Simulation summary

| Compound | Space group | System | Method | Result |
|---|---|---|---|---|
| CaHf4TiCo4PtSb6 | P3m1 | - | r2SCAN | shear modulus 67 GPa; Young modulus 169 GPa |
| Al2 In1 Sb3 | Amm2 | - | r²SCAN+rVV10 | net spin moment 0.00 μB/atom |
| Cu9 Mg1 Sn2 | P$\bar{4}$m2 | - | r2SCAN | theoretical density 8.35 g cm⁻³; decomposition energy ΔE$_{d}$ (compound minus competing phases) 47 meV per atom; cohesive energy E$_{c}$ 3.62 eV/atom; density of states at the Fermi energy 0.35 per eV per atom |
| Cs1 Rb2 Ta1 Te4 | Pnma | temperature: 300 | r²SCAN+rVV10 | max. principal κ$_{L}$ (300 K, BTE, r2SCAN) 0.26 W m-1 K-1; directionally averaged lattice thermal conductivity κ$_{l}$ at room temperature for a monoisotopic composition (Peierls–Boltzmann equation, r2SCAN) 0.25 W m-1 K-1; four-phonon scattering rate of heat-carrying phonons normalized to their total rate at room temperature (Boltzmann equation, r2SCAN functional) 14.9 %; phonon mean free path at 50% cumulative lattice thermal conductivity at room temperature (BTE, r2SCAN) 11.0 nm; κ$_{ph}$,a (300 K, r2SCAN BTE) 0.26 W m-1 K-1; b-axis lattice thermal conductivity at room temperature from the Boltzmann transport equation with r2SCAN 0.25 W m-1 K-1 |
| S3 Sn2 Tl2 | C2/c | (3 1 $\bar{1}$)-oriented surface | r²SCAN+rVV10 | surface formation energy 0.34 J m⁻² |
| Pd6 Se2 Si1 | P$\bar{6}$2m | - | PBEsol | theoretical density 10.00 g cm⁻³; decomposition energy ΔE$_{d}$ (compound minus competing phases) 20 meV per atom; density of states at the Fermi energy 0.43 per eV per atom |
| B1 F7 S1 | R3 | - | r²SCAN+rVV10 | theoretical density 1.92 g cm⁻³; decomposition energy ΔE$_{d}$ (compound minus competing phases) 31 meV per atom; cohesive energy E$_{c}$ 4.09 eV/atom |
| K1 O3 Os1 | R$\bar{3}$ | - | r²SCAN+rVV10 | maximum local magnetic moment 1.14 Bohr magnetons; μ_0M_s 0.00 T; ferromagnetic stabilization energy relative to the lowest competing magnetic order -196 meV per magnetic atom |
| As1 Ga1 In1 P1 | I2$_{1}$2$_{1}$2$_{1}$ | donors: 5, acceptors: 5, bias: 0.3 | HSE06 with spin-orbit coupling, on the junction's k-mesh | calculated bandgap of the junction crystal including SOC 1.23 eV |
| CsScTe2 | R-3m | - | r²SCAN+rVV10 | cell volume per atom 35.4 Å3/atom |
| TiTaNb2C2N2 | R-3m | - | r2SCAN | ΔE$_{f}$ -0.97 eV/atom |
| As8 Hg1 Mg1 | P2$_{1}$ | - | r2SCAN | theoretical density 5.62 g cm⁻³; decomposition energy ΔE$_{d}$ (compound minus competing phases) 37 meV per atom; cohesive energy E$_{c}$ 2.63 eV/atom |